Calculated properties

- SnPtS₄ (tin platinum sulfide) (P3m1), 1 + 1 superlattice: rev-vdW-DF2 compression modulus 41 GPa
- Pb5GeSe6 (C2/m): AM05 calculated energy band gap 0.26 eV
- Hg1 Mn3 S1 Te3 (Amm2): AM05 (remark: not the ground state) magnetization M 1.85 μB/atom
- MgBe₂ZnS₄ (magnesium beryllium zinc sulfide) (P-42m): PBEsol ΔHf -1.06 eV atom⁻¹